Calculated properties

Ga dangling bond with three N back-bonds plus an added Br atom near the interface between SiO2 and the polar faces of GaN, at a depth of 0.7 Å in GaN, measured from interface 1 between its Ga face (0001) and SiO2 by r²SCAN (remark: one site in one model; the site was built around H, so may be tight; a lower structure may be missing; the passivant also bonds to other atoms; not checked against measurements) → binding energy relative to an isolated Br atom (positive if bound) with the Fermi level at the valence band maximum of GaN 0.90 eV
a Si dangling bond (backed by three O) with added Br near the interface of SiO2 on Si(110), 4.3 Å into the amorphous SiO2 from interface 2 by HSE (remark: one site in one model; the site was built around H, so may be tight; a lower structure may be missing; not checked against measurements) → energy released on binding a free Br atom, with the defect in charge state 0 both before and after 3.77 eV, energy gained on binding a free bromine atom when the Fermi level lies at the valence band maximum of silicon 2.92 eV, binding energy Eb with respect to a free Br atom (EF at Si mid-gap, Eb > 0 if bound) 3.48 eV, binding energy referenced to a single Br atom in vacuum (n-type limit with EF at the Si CBM, positive for exothermic binding) 3.77 eV